DFT results

## Bi2ScS4Br (Pnma)
HSE06 hybrid DFT results
calculated minimum direct energy gap: 2.35 eV

## Tl2TiO3 (Pnma)
HSE06 hybrid DFT results
calculated minimum direct energy gap: 3.02 eV

## La2Ti2O7 (lanthanum dititanate) (Cmc21)
HSE06 hybrid DFT results
calculated minimum direct energy gap: 4.71 eV
calculated band gap in the presence of spin-orbit coupling: 4.54 eV
density: 5.80 g/cm³
energy above the convex hull of competing phases: 8 meV per atom
observed: La2Ti2O7 (P21): optical gap 4.0 eV; La2Ti2O7 (monoclinic layered perovskite, P21): density 5.78 g/cm³ (theoretical density from unit cell); La2Ti2O7 (monoclinic perovskite, P21): band gap 3.8 eV

## Li4ZrO4 (lithium orthozirconate) (Cmcm)
HSE06 hybrid DFT results
calculated minimum direct energy gap: 6.34 eV

## Ag2TiO3 (C2/c)
HSE06 hybrid DFT results
calculated minimum direct energy gap: 2.57 eV

## KCuZnTe2 (I-4m2)
HSE06 hybrid DFT results
calculated minimum direct energy gap: 2.04 eV

## SiPN3 (P21)
HSE06 hybrid DFT results
calculated minimum direct energy gap: 5.90 eV

## In2AlP3 (I-4m2)
HSE06 hybrid DFT results
calculated minimum direct energy gap: 2.16 eV

## CdO (cadmium monoxide) (P63/mmc)
HSE06 hybrid DFT results
calculated minimum direct energy gap: 1.37 eV
density: 6.95 g/cm³
observed: CdO (Fm-3m): smallest direct gap 2.3 eV (approximate), density 8.15 g/cm³ (293 K, crystalline)

## LuAuO2 (R-3m)
r2SCANh results
calculated minimum direct energy gap: 3.52 eV
calculated band gap in the presence of spin-orbit coupling: 3.23 eV
density: 10.75 g/cm³
energy above the convex hull of competing phases: 47 meV per atom

## TiGeO4 (I41/amd)
HSE06 hybrid DFT results
calculated minimum direct energy gap: 4.45 eV

## ZrNbO4 (C2/m)
r2SCANh results
calculated minimum direct energy gap: 1.26 eV
calculated band gap in the presence of spin-orbit coupling: 1.01 eV
density: 4.94 g/cm³
energy above the convex hull of competing phases: 111 meV per atom

## La3AlSe6 (Cmc21)
HSE06+D3 results
calculated minimum direct energy gap: 2.57 eV
density: 5.45 g/cm³
energy above the convex hull of competing phases: 52 meV per atom

## InAlSb2 (I-42d)
HSE06 hybrid DFT results
calculated minimum direct energy gap: 1.26 eV
density: 5.00 g/cm³
energy above the convex hull of competing phases: 2 meV per atom

## Mg4ZnSe5 (R3m)
HSE06 hybrid DFT results
calculated minimum direct energy gap: 2.97 eV
density: 3.60 g/cm³
energy above the convex hull of competing phases: 12 meV per atom

## Sr2OTe (P4/nmm)
HSE06 hybrid DFT results
calculated minimum direct energy gap: 1.97 eV
calculated band gap in the presence of spin-orbit coupling: 1.89 eV

## Li2MnCrO4 (C2/c)
HSE06 hybrid DFT results
calculated minimum direct energy gap: 3.29 eV

## SnGeSi2 (I-42d)
HSE06 hybrid DFT results
calculated minimum direct energy gap: 1.20 eV

## CaFe3Si4O12 (C2)
r2SCAN+U results
calculated minimum direct energy gap: 2.57 eV

## RbAgCl4 (C2/c)
HSE06 hybrid DFT results
calculated minimum direct energy gap: 2.27 eV
calculated band gap in the presence of spin-orbit coupling: 2.22 eV

## MgHgSe2 (Pmn21)
HSE06 hybrid DFT results
calculated minimum direct energy gap: 1.32 eV
calculated band gap in the presence of spin-orbit coupling: 1.26 eV

## CdAlSbSe (I212121)
HSE06 hybrid DFT results
calculated minimum direct energy gap: 1.35 eV

## AgZnGaS3 (Cm)
HSE06 hybrid DFT results
calculated minimum direct energy gap: 2.03 eV

## HfSe3 (hafnium triselenide) (P21/m)
HSE06+D3 results
calculated minimum direct energy gap: 1.04 eV
density: 7.75 g/cm³
energy above the convex hull of competing phases: -58 meV per atom

## marcasite-type ruthenium diphosphide (Pnnm)
HSE06 hybrid DFT results
calculated minimum direct energy gap: 1.80 eV
density: 6.32 g/cm³
energy above the convex hull of competing phases: -86 meV per atom
observed: density 6.26 g/cm³ (loellingite, 298 K)

## Cu3TaTe4 (P-43m)
HSE06 hybrid DFT results
calculated minimum direct energy gap: 2.28 eV

## BeHgGe2As4 (I-4)
HSE06 hybrid DFT results
calculated minimum direct energy gap: 0.82 eV
calculated band gap in the presence of spin-orbit coupling: 0.68 eV

## Zn(N3)2 (zinc diazide) (P21/c)
r2SCAN+rVV10 results
calculated minimum direct energy gap: 4.25 eV

## rock-salt barium polonide
HSE06 hybrid DFT results
calculated minimum direct energy gap: 2.59 eV

## Sb2TeBr (R-3m)
HSEsol results
calculated minimum direct energy gap: 0.19 eV
calculated band gap in the presence of spin-orbit coupling: 0.00 eV
density: 5.78 g/cm³
energy above the convex hull of competing phases: 23 meV per atom

## MgZnSeS (P3m1)
HSE06 hybrid DFT results
calculated minimum direct energy gap: 2.83 eV
calculated band gap in the presence of spin-orbit coupling: 2.71 eV
energy above the convex hull of competing phases: 78 meV per atom

## Ba3Sc4O9 (R-3)
HSE06 hybrid DFT results
calculated minimum direct energy gap: 5.38 eV
calculated band gap in the presence of spin-orbit coupling: 5.19 eV
density: 5.33 g/cm³
energy above the convex hull of competing phases: -11 meV per atom